Calculations on RbK5O2Cl2 in Amm2 with r²SCAN+rVV10 yield a formation energy of -1.60 eV atom⁻¹. Calculations on Ce<sub>2</sub>HfSe<sub>5</sub> in No. 62 with r²SCAN shifted to the HSE06 gap yield an index of refraction along a at a wavelength of 589 nm of 3.23, a refractive index along the b axis at 589 nm of 3.30 and a refractive index at 589 nm for light polarized along c of 3.25. With r²SCAN, we obtain for AlCr4Se8 in F-43m an Al 3p PDOS at E<sub>F</sub> (states/eV/Al atom) of 0.005, a Cr 3d PDOS at E<sub>F</sub> (states/eV/Cr atom) of 0.71 and a Se 4p PDOS at E<sub>F</sub> (states/eV/Se atom) of 0.70. With r²SCAN+rVV10 shifted to the HSE06 gap, we obtain for NaSbTe<sub>2</sub> in No. 166 a n<sub>o</sub>(589 nm) of 6.11 and a refractive index at 589 nm for light polarized along c of 4.30.